r2SCAN+D3(BJ)-ATM run on ClCsF6 (space group R-3), neutral F interstitial, relative to the pure elements, supercell of 24 atoms (remark: doubtful: it includes the strain energy of another functional's geometry) finished: defect formation enthalpy ΔH_f = 0.5 eV
optB88-vdW run on Ca2NbPt3Ge4 (calcium niobium platinum germanide) (space group P-4m2), neutral vacant Ge site (site 1 of 3), relative to the pure elements, supercell of 30 atoms (remark: doubtful: it includes the strain energy of another functional's geometry) finished: defect formation enthalpy ΔH_f = 0.4 eV
SevenNet-l3i5+D3(BJ) (machine-learned potential) run on BaCdP2O7 (barium cadmium diphosphate) (space group P-1), neutral vacant P site (site 1 of 2), relative to the pure elements, supercell of 44 atoms finished: defect formation enthalpy ΔH_f = 10.8 eV
HSE06 run on In5Al2Sb7 (indium aluminum antimonide) (space group P1), neutral Sb antisite on the In site (site 2 of 3), relative to the pure elements, supercell of 42 atoms (remark: doubtful: it includes the strain energy of another functional's geometry) finished: defect formation enthalpy ΔH_f = 1.7 eV
AM05 run on La6SnO12 (lanthanum tin oxide) (space group R-3), neutral La interstitial, relative to the pure elements, supercell of 38 atoms (remark: doubtful: it includes the strain energy of another functional's geometry) finished: defect formation enthalpy ΔH_f = -7.3 eV
MACE-MPA-0 (machine-learned potential) run on YAu8Al4 (space group P-1), neutral Al vacancy, 26-atom cell, from the pure elements finished: defect formation enthalpy ΔH_f = 1.0 eV
LDA run on NiAl5 (space group I4/mcm), neutral Ni vacancy, 48-atom cell, Ni-rich (remark: doubtful: it includes the strain energy of another functional's geometry) finished: defect formation enthalpy ΔH_f = 2.8 eV
PBEsol run on intermetallic BaAg6In6 (space group C2/m), neutral Ba antisite on the In site (site 1 of 3), relative to the pure elements, supercell of 26 atoms finished: defect formation enthalpy ΔH_f = 0.7 eV
PET-OMAD-S (machine-learned potential) run on intermetallic Hf2IrAl3 (space group P6_3/mmc), neutral Al antisite on the Ir site, relative to the pure elements, supercell of 36 atoms finished: defect formation enthalpy ΔH_f = 1.8 eV
PET-OMat-S (machine-learned potential) run on PbHgZn2Te4 (lead mercury zinc telluride) (space group Pmm2), neutral vacant Te site (next to 2 Hg and 2 Zn), relative to the pure elements, supercell of 32 atoms finished: defect formation enthalpy ΔH_f = 1.7 eV
revTPSS run on Mg2CdSn3O6 (magnesium cadmium tin oxide) (space group Cm), neutral vacant Cd site, relative to the pure elements, supercell of 48 atoms (remark: doubtful: it includes the strain energy of another functional's geometry) finished: defect formation enthalpy ΔH_f = 4.0 eV
r2SCAN+D3(BJ)-ATM run on AlAs5Ga5Sb (space group Pm), neutral vacant Ga site (site 4 of 5), relative to the pure elements, supercell of 24 atoms (remark: doubtful: it includes the strain energy of another functional's geometry) finished: defect formation enthalpy ΔH_f = 2.6 eV
PET-OMAD-S (machine-learned potential) run on intermetallic LaAg4Sn (space group F-43m), neutral Sn antisite on the Ag site, relative to the pure elements, supercell of 24 atoms finished: defect formation enthalpy ΔH_f = 0.3 eV
HSE06 run on Ni5GaSe8 (space group I-4m2), neutral Ni vacancy (6-fold site), 28-atom cell, from the pure elements (remark: doubtful: it includes the strain energy of another functional's geometry) finished: defect formation enthalpy ΔH_f = 1.7 eV
rVV10 run on Bi2S2Sb4Te7 (space group P3m1), neutral vacant Sb site (site 3 of 4), relative to the pure elements, supercell of 45 atoms finished: defect formation enthalpy ΔH_f = 1.5 eV
HSE06 run on Sc3In2GaN6 (scandium indium gallium nitride) (space group P-3m1), neutral vacant N site (next to 6 Sc), relative to the pure elements, supercell of 36 atoms (remark: doubtful: it includes the strain energy of another functional's geometry) finished: defect formation enthalpy ΔH_f = 4.2 eV
HSE06 run on LaNiRuGe2 (lanthanum nickel ruthenium germanide) (space group I-4m2), neutral Ru antisite on the Ge site, relative to the pure elements, supercell of 25 atoms (remark: doubtful: it includes the strain energy of another functional's geometry) finished: defect formation enthalpy ΔH_f = 2.4 eV
SG4 run on Ba2Ag4Sn3Bi (space group P-4m2), neutral Ag-on-Sn antisite (5-fold site), 30-atom cell, from the pure elements (remark: doubtful: it includes the strain energy of another functional's geometry) finished: defect formation enthalpy ΔH_f = 1.2 eV
PBEsol run on SnSi4 (space group Imma), neutral Si interstitial, 50-atom cell, Si-rich (remark: doubtful: it relaxed to a cell whose proportions differ from the given one's by over 8%) finished: defect formation enthalpy ΔH_f = 2.6 eV
SevenNet-0 (machine-learned potential) run on Au2CuIn2Sn (space group R3m), neutral Cu-on-Au antisite (next to 1 Cu, 4 In and 3 Sn), 24-atom cell, from the pure elements finished: defect formation enthalpy ΔH_f = 0.6 eV
r2SCAN+SOC run on Pd7BiAs2 (space group Fmmm), neutral Pd-on-As antisite, 30-atom cell, from the pure elements (remark: doubtful: it includes the strain energy of another functional's geometry) finished: defect formation enthalpy ΔH_f = 1.9 eV
r2SCAN run on Pd2Au3In3 (space group P31m), neutral Pd-on-In antisite, 24-atom cell, from the pure elements finished: defect formation enthalpy ΔH_f = 0.5 eV
MACE-MPA-0 (machine-learned potential) run on Mg4ZrNb3N8 (magnesium zirconium niobium nitride) (space group R-3m), neutral vacant N site (next to 3 Mg, 2 Nb and 1 Zr), relative to the pure elements, supercell of 32 atoms finished: defect formation enthalpy ΔH_f = 2.5 eV
r2SCAN+D3(BJ) run on MgSb4Te7 (space group P-3m1), neutral vacant Mg site, relative to the pure elements, supercell of 48 atoms finished: defect formation enthalpy ΔH_f = 2.4 eV